DFT results

Compound	Case	Theory	Remark	Result
MnP-type RhSi(010) roughened by a half-monolayer strip of its own atoms between two straight steps	about 12.8 Å between adjacent steps, 142 Å² simulation cell area	LAK + Boltzmann transport	the same calculation in r2SCAN missed its lab check on pure metals	drift-momentum loss fraction 1 − p on electron scattering (specular = 0) 0.857; surface-scattering contribution to the resistivity–thickness product per surface, thick-film limit, averaged over current directions 173.74 μΩ cm nm; surface-scattering resistivity × thickness per surface of a thick film, for transport along the steps in the [100] direction 299.05 μΩ cm nm; size-effect resistivity increase × thickness for one surface (thick film, J ∥ [001], J ⊥ steps) 48.77 μΩ cm nm
amorphous HfO2 on amorphous InGaZnO4	In atom (bonded to 5 O at 2.07 to 2.28 Å; 5.5 Å into the amorphous InGaZnO4 from the interface) in a stack	HSE06	one small model of the interface	IAO partial charge on In in the ground state 1.15 e
hydroxylated α-Al2O3(0001) surface with 15.3 bridging OH groups per nm²	band of the antisymmetric C-H stretch of CH3 bonded to O (5 modes per cell) at the reacting site after the step O-H* + Hf(OMe)4 → O-Hf(OMe)3* + MeOH, A_cell = 1.4 nm²	PBEsol	not checked against measurements; the product may have lower forms; rough, from few k-points	I_IR per cell (in-plane, x + y) 170 km/mol
a shorted capacitor of polar (Pca21) Hf0.5Zr0.5O2 (001) between Mo(110) electrodes	8 cation planes thick, ordered alloy, bcc Mo strained to fit the film, abrupt single-domain model, polarization counted from cubic fluorite, with 1/2 O removed for each outermost cation at its top interface, polarized away from the top interface	PBEsol on r2SCAN+rVV10 geometries	not checked against measurements	ΔΦ_Bn (top interface, vs. stoichiometric interface) -0.12 eV
atomic F on NH-precovered Ru(0001) (9.8 NH/nm²)	lateral cell area: 1.02 nm²	RPBE//rev-vdW-DF2	the same calculation in rev-vdW-DF2 missed its lab check on clean surfaces; the layer rearranges into a higher form than its reference, and a lower one may exist	surface binding energy of the adsorbate, E_b (negative if bound) -3.64 eV; ΔE_ads relative to the clean surface (positive = weaker adsorption) 0.09 eV
gas-phase dissociative ionization e⁻ + SiCl2(OiPr) → SiCl2 + OiPr⁺ (rearranged) + 2 e⁻	-	B2GP-PLYP-D3(BJ)//ωB97X-D3(BJ)	not checked against measurements	0 K thermochemical limit for the reaction 8.81 eV
gas-phase dissociation HfCp2(OH)2 → HfCp2(OH) + OH	-	PBE0-D3(BJ)//ωB97X-D3(BJ)	not checked against measurements	bond dissociation energy D_0 4.66 eV
a free-standing (110) film of 6 cation layers cut from tetragonal (P42/nmc) Hf0.5Zr0.5O2	indexed on a 3.6 × 3.6 × 5.2 Å cell, Hf and Zr in alternate planes, with 1 × (O replaced by NH) on each face per 26 Å² cell	one-shot HSE06 on r2SCAN+rVV10 orbitals and geometries	not checked against measurements; it may have no barrier to the lower form; sensitive to the arrangement of H; only metastable; the k-mesh can miss a band edge	electron affinity E_vac − E_C (bulk E_C, avg. of both faces) 1.69 eV